Simulation summary

When Mg2SeS [I-42d] is calculated with DFT (r2SCAN), the hole effective mass in the ab plane is 1.8 mₑ and the hole effective mass along [001] is 1.5 mₑ.